Computed values

Compound	Functional	Remark	Adsorption energy from the free atom (negative if bound) [eV]
individual Hf atom on the (110) surface of Cu	PBEsol	the same calculation in r2SCAN+rVV10 missed its lab check on metal adatoms; the adatom is metastable, as it's lower once it enters or rearranges the surface; the adatom is partly embedded, or the surface buckles under it	-5.951